Compound & Case & Method & Remark & Vibrational wavenumber of F in the frozen host (lowest of its three modes) [cm⁻¹] & ν_mid(F) (middle of 3 modes, fixed host) [cm⁻¹] & Highest of the three F normal-mode frequencies in a rigid host [cm⁻¹] \\
\hline
interstitial fluorine just below the silicon-terminated (10-12) surface of TaSi2 & the most weakly bound atom of an adsorbed layer of 9.8 F atoms/nm² (10 per cell), with the others left on the surface, most stable site up to 2.15 Å deep & rev-vdW-DF2 & the layer reconstructs the surface, and other reconstructions may be lower; metastable, as a structure with a displaced host atom lies over 1 eV lower & 273 & 292 & 389 \\